r2SCAN gives the manganese palladium antimonide MnPd5Sb (No. 123) a D(EF) of 0.26 per eV per atom.
r2SCAN predicts that the Ni-Rh-Pd compound NiRh6Pd (No. 12) has a D(EF) of 1.19 per eV per atom.
r2SCAN gives the Ba-Pt-In compound BaPt4In4 (No. 137) a D(EF) of 0.48 per eV per atom.
r2SCAN gives the La-Co-Pt compound La3Co7Pt2 (No. 166) a D(EF) of 0.34 per eV per atom.
r²SCAN+rVV10 gives ZrPTe (No. 129) a D(EF) of 0.23 per eV per atom.
r2SCAN predicts that the Hf-Ta-Ru compound Hf4TaRu5 (No. 123) has a D(EF) of 0.38 per eV per atom.
r2SCAN predicts that the cobalt titanium sulfide CoTi2S4 (No. 227) has a D(EF) of 0.42 per eV per atom.
r2SCAN gives LaScS2 (R-3m) a D(EF) of 0.46 per eV per atom.